Calculated properties

- Mg5Se2Te3 (space group I-4m2), on the lattice of Mg5S2Te3: r²SCAN (remark: without LO-TO splitting) highest zone-center phonon frequency 316 cm-1
- Zn₃S₂Se (space group Cmc2₁): GGA-PBEsol (remark: without LO-TO splitting) highest zone-center phonon frequency 327 cm-1